crystal, symmetry, system, functional, remark, result
monoclinic La4 S1 Se5, Pm, -, GGA-PBEsol, -, CBM effective mass 0.52 m0
HfPd4Au, F-43m, -, GGA-PBEsol, -, calculated energy gap 0.00 eV
LiAgCu, P3m1, -, rMS-RPBEl, -, average volume per atom 14.6 Å³/atom
rhombohedral Cl6 Ga1 Lu1 Rb2, R-3, -, optB88-vdW, doubtful: the cell is unstable against strain in DFT, elastic stiffness coefficient c11 32.48 GPa; elastic stiffness coefficient c12 25.30 GPa; elastic stiffness coefficient c13 14.12 GPa; elastic stiffness coefficient c33 20.25 GPa; elastic stiffness coefficient c44 -6.60 GPa
tetragonal Hf1 W1, P4/nmm, -, DFT-LDA, -, average volume per atom 17.7 Å³/atom
trigonal Al3 Ga2 In1 Sb6, P3m1, pressure: 2 GPa, HSE, -, minimum optical phonon frequency ω_min at the Γ point (imaginary modes negative) 29.58 cm⁻¹
tetragonal Cu1 F1 Sr1 Te1, P4/nmm, -, HSE, -, calculated minimum direct band gap 2.560 eV
cubic Cd1 Co1 Mn1 Ni1, F-43m, -, LDA+SOC, -, magnetic moment 1.09 Bohr magnetons per atom